DFT results

compound & space group & functional & result \\
\hline
tetragonal Li2CeNiO4 & I-4m2, #119 & HSE06 hybrid DFT & size of the largest magnetic moment inside any nickel atomic sphere 1.67 μ_B \\
orthorhombic Cr2F7 & Imma, #74 & HSE06 hybrid DFT & size of the largest magnetic moment inside any chromium atomic sphere 2.42 μ_B \\
monoclinic Ag3InCl2F6 & C2/m, #12 & HSE06 hybrid DFT & size of the largest magnetic moment inside any silver atomic sphere 0.44 μ_B; size of the largest magnetic moment inside any chlorine atomic sphere 0.24 μ_B \\
triclinic C20H16Br2CuN8O8 & P-1, #2 & HSE06 hybrid DFT & size of the largest magnetic moment inside any copper atomic sphere 0.74 μ_B \\